Computed values

With r2SCAN+U, we obtain for the cobalt manganese oxide CoMnO₂ [I4̄2d] a G of 31 GPa and a Young's modulus of 86 GPa.
Calculations on CsSb₃O₈ [P3̄m1] (carriers: electrons) with PBEsol, with HSE06's band energies yield a percentage of n-type resistivity due to acoustic-phonon scattering, rounded to the nearest 5% of 0.00 % and a HSE06 electron DOS effective mass of 0.49 m₀.